Computed values

| formula | functional | remark | standard reduction potential E° versus the standard hydrogen electrode [V] |
|---|---|---|---|
| combined e⁻ and H⁺ addition to [TiOF3(OH)]²⁻ forming [TiF3(OH)2]²⁻ in aqueous solution | r2SCAN-D4/SMD//B3LYP-D4 with no outer waters | the same calculation in ωB97M-V/SMD missed its lab check; the method's mean absolute error on like measurements is 0.26 V | -1.28 |